Calculated properties

SnFe2CuC2O4F12 in C2/c
functional: r2SCAN+rVV10
B0: 57 GPa

RhCo4Fe3 in P4/mbm
functional: DFT (r2SCAN)
B0: 199 GPa

Y4N2SeS2 in C2/m
functional: DFT (r2SCAN)
B0: 80 GPa

Ir2FeB in P-6m2
functional: DFT (r2SCAN)
B0: 273 GPa

MoAsO4 in P21/c
functional: r2SCAN+U
B0: 61 GPa

Ru2CoFeSc2Sb2 in P-4m2
functional: DFT (r2SCAN)
B0: 164 GPa

Au2Ta in I4/mmm
functional: DFT (r2SCAN)
B0: 177 GPa

MnFr4Cl6 in R-3c
functional: r2SCAN+U+rVV10
B0: 17 GPa

CsAs2Cl7 in Pnma
functional: DFT (r2SCAN)
B0: 7 GPa

HgSeS3 in P31
functional: DFT (r2SCAN)
B0: 16 GPa

Rb4MnCl6 in R-3c
functional: r2SCAN+U+rVV10
B0: 20 GPa

GaFe5Mn2N8 in Cmm2
functional: DFT (r2SCAN)
B0: 169 GPa

GdHBr in R3m
functional: r2SCAN+rVV10
B0: 52 GPa

V2IrO6 in P42/mnm
functional: DFT (r2SCAN)
B0: 257 GPa

AlFeSc in Imma
functional: DFT (r2SCAN)
B0: 100 GPa

MoVCa2N4 in P63/mmc
functional: DFT (r2SCAN)
B0: 218 GPa

MnFeO2 in C2/m
functional: r2SCAN+U
B0: 162 GPa

Ti2MnC2H in P4/nmm
functional: DFT (r2SCAN)
B0: 191 GPa

Ru3VSi2 in Cmcm
functional: DFT (r2SCAN)
B0: 276 GPa

Fe2Se3 in Imm2
functional: DFT (r2SCAN)
B0: 24 GPa

Ni6Co6H5 in P-3m1
functional: DFT (r2SCAN)
B0: 214 GPa

NbLaO3 in Pnma
functional: DFT (r2SCAN)
B0: 180 GPa

Be4IrHf in F-43m
functional: DFT (r2SCAN)
B0: 183 GPa

GaRh4NiFe6 in Pmmm
functional: DFT (r2SCAN)
B0: 202 GPa